Computed values

When a single Al adatom on Cu(110) under 1.5% of biaxial tension is calculated with transition-state theory on RPBE with r2SCAN+rVV10's prefactor (remark: not checked against measurements; the prefactor is assumed, and may be tenfold off), the rate per path of the adatom exchange mechanism with a surface-layer atom at 25 °C is 3.8e+09 s⁻¹, the rate per path of the adatom exchange mechanism with a surface-layer atom at 100 °C is 1.5e+10 s⁻¹ and the rate per path of the adatom exchange mechanism with a surface-layer atom at 250 °C is 7.1e+10 s⁻¹.